DFT results

## Ce₃Pd₆Sb₅ (space group Pmmn, No. 59)
r2SCAN meta-GGA results
magnetic moment per atom: 0.00 μB per atom

## U2Ir3Si5 (space group Ibam)
r2SCAN meta-GGA results
magnetic moment per atom: 0.00 μB per atom

## NiIr₂Cu (space group I-4m2, No. 119)
r2SCAN meta-GGA results
magnetic moment per atom: 0.00 μB per atom

## BaZnAm₂O₅ (space group I4/mcm, No. 140)
r2SCAN meta-GGA results
magnetic moment per atom: 1.33 μB per atom